Calculated properties

| crystal | symmetry | functional | computed maximum gap around the Fermi energy [eV] | computed energy of the lowest unoccupied state relative to the highest occupied state [eV] | maximum spin magnetic moment on a single atom [μ_B] |
|---|---|---|---|---|---|
| MnAl₂Te₄ (manganese aluminum telluride) | I4̄2m, No. 121 | DFT-HSE06 | 1.946 | 1.946 | 4.449 |